DFT results

[HSEsol] hexagonal Pt3 Ti5 (P63/mcm), neutral missing Ti atom (15-fold site), 32-atom supercell: DOS within ~0.4 eV of EF = 0.709 states/eV per atom
[HISS] rhombohedral Ca2 Mg9 Sr1 (R-3m), neutral missing Mg atom (site 3 of 3), 48-atom supercell: DOS within ~0.4 eV of EF = 0.493 states/eV per atom
[PBEsol] SnGe4Si (P1), Pb substituting for Sn (next to 2 Ge and 2 Si), 1 in 4: DOS within ~0.4 eV of EF = 0.070 states/eV per atom
[PBEsol] tetragonal Sc2 Te1 (I4/mmm): DOS within ~0.4 eV of EF = 0.913 states/eV per atom
[LDA] cubic As1 Cu3 S4 (P-43m): DOS within ~0.4 eV of EF = 0.397 states/eV per atom
[PBEsol] Zr4Ru5Ga (P4/mmm), neutral Ga vacancy, 40-atom cell: DOS within ~0.4 eV of EF = 0.404 states/eV per atom
[OFR2] trigonal Mo1 P1 (P3m1), Bi-on-Mo substitution, substituted fraction x = 1/18: DOS within ~0.4 eV of EF = 0.409 states/eV per atom
[OFR2] orthorhombic Cu2 O3 Sr1 (Cmmm), Hf-on-Cu substitution, substituted fraction x = 1/12: DOS within ~0.4 eV of EF = 0.304 states/eV per atom
[r2SCAN] rhombohedral Cr1 Hf2 Mn3 (R-3m) (remark: doubtful): DOS within ~0.4 eV of EF = 0.592 states/eV per atom, spin polarization near EF = 13.78 %, highest spin magnetic moment among all atomic sites = 2.062 μB
[HSE06] tetragonal Cu6 Ni1 Zn1 (P4/mmm), neutral interstitial H, 32-atom supercell: DOS within ~0.4 eV of EF = 0.244 states/eV per atom
[r2SCAN] filled skutterudite EuFe4P12, Cr-on-Fe substitution, substituted fraction x = 1/8: DOS within ~0.4 eV of EF = 0.409 states/eV per atom, spin polarization near EF = 44.16 %, M_tot per cell = 14.89 μB, highest spin magnetic moment among all atomic sites = 6.332 μB
[LDA] NaBa2Ta3O9 (P-3m1), N substituting for O (4-fold site), 1 in 18: DOS within ~0.4 eV of EF = 0.172 states/eV per atom